{"compound": "aqueous half-reaction [Cu(C2H3N3)2(H2O)3]²⁺ + e⁻ ⇌ [Cu(C2H3N3)2]⁺ + 3 H2O", "system": "ligand, in any protonation state: 1,2,4-triazole", "method": "ωB97M-V/C-PCM//B3LYP-D4 with no outer waters and a literature proton hydration energy", "remark": "the same calculation in ωB97M-V/SMD missed its lab check", "standard reduction potential E° versus the standard hydrogen electrode [V]": 1.05}
{"compound": "aqueous [Co(SO4)(H2O)5]⁺/[Co(SO4)(H2O)5] redox couple", "system": "ligand, in any protonation state: sulfate", "method": "LC-ωPBE-D3(BJ)/SMD//B3LYP-D4 with no outer waters and a literature proton hydration energy", "remark": "the same calculation in ωB97M-V/SMD missed its lab check; the method's mean absolute error on like measurements is 0.44 V", "standard reduction potential E° versus the standard hydrogen electrode [V]": 2.17}